Simulation summary

Formula  System  Theory  Remark  Activation energy Ea for diffusion of the defect with charge +1 between 100 and 400 °C [eV]  log10 of the Arrhenius prefactor of the diffusivity in cm²/s for charge +1 between 100 and 400 °C
interstitial H in amorphous In-Ga-Zn oxide (In:Ga:Zn = 2:2:1)  168-atom sample no. 8  HISS + transition-state theory with r2SCAN prefactors  a learned potential made the glass; the activation energy is too high, to judge by measurements  1.35  -0.7
interstitial H in amorphous In-Ga-Zn oxide (In:Ga:Zn = 1:3:2)  168-atom sample no. 6  r2SCAN + transition-state theory  a learned potential made the glass; the activation energy is too high, to judge by measurements  1.16  -0.5